| Compound | Symmetry | observed | Functional | Remark | ΔH$_f$ [eV atom⁻¹] |
|---|---|---|---|---|---|
| ordered Cd$_{0.5}$Hg$_{0.5}$BrI | #25 | - | PBE+D3(BJ)+SOC | - | -0.86 |
| ordered Ga$_{0.5}$Al$_{0.5}$N | #10 | - | MACE-MPA-0 (machine-learned potential) | - | -0.62 |
| Dy$_2$Co$_2$Pt$_6$As | #38 | - | PBE | - | -0.66 |
| Ag3AlO3 | R32 | - | SevenNet-0 (machine-learned potential) | - | -0.81 |
| ScInO$_3$ | #8 | - | r2SCAN | doubtful: it includes the strain energy of another functional's geometry | -2.79 |
| cubic barium difluoride | - | formation enthalpy -1207.1 kJ/mol (298 K) | PBEsol | - | -3.87 |
| InSbSeTe2 | Imm2 | - | PBEsol | - | -0.15 |
| GeSi2N4 | I-42d | - | RPBE | - | -0.48 |
| Fe$_2$PtNi | #166 | - | vdW-DF-cx | doubtful: it includes the strain energy of another functional's geometry | 0.02 |
| hafnium(IV) selenide (HfSe$_2$) | #194 | - | r2SCAN+rVV10 | - | -1.35 |
| Co$_3$AlB | #221 | - | PET-OMat-S (machine-learned potential) | - | -0.27 |
| Sb4S3Te3 | C2/m | - | SCAN | doubtful: it includes the strain energy of another functional's geometry | -0.12 |
| hafnium germanate (HfGeO$_4$) | #166 | - | LAK | - | -2.45 |
| YCoTeO$_6$ | #163 | - | PBE+U | - | -2.25 |
| Zr3Se2Te4 | P3m1 | - | PBE+D3(BJ) | - | -1.03 |
| Ti$_2$MoVSi$_4$ | #25 | - | PET-OMat-S (machine-learned potential) | - | -0.39 |
| Ba$_2$GaFeO$_4$F$_2$ | #139 | - | LDA | - | -2.68 |
| Co$_3$IrSi$_8$ | #65 | - | SevenNet-l3i5 (machine-learned potential) | - | -0.49 |
| ordered In$_{0.4}$Ga$_{0.2}$Al$_{0.4}$P | #8 | - | PBEsol | - | -0.38 |
| gallium antimonate (GaSbO$_4$) | #152 | - | LDA | doubtful: it includes the strain energy of another functional's geometry | -1.42 |
| Pb2ZnSeTe2 | P3m1 | - | PET-OMat-S (machine-learned potential) | - | -0.36 |
| Ta$_2$VN$_3$ | #187 | - | PET-MAD-S 1.6 (machine-learned potential) | - | -1.34 |
| LaInScAlO6 | I-4 | - | SevenNet-l3i5 (machine-learned potential) | - | -2.78 |
| Ti$_9$Nb | #187 | - | r2SCAN | - | 0.03 |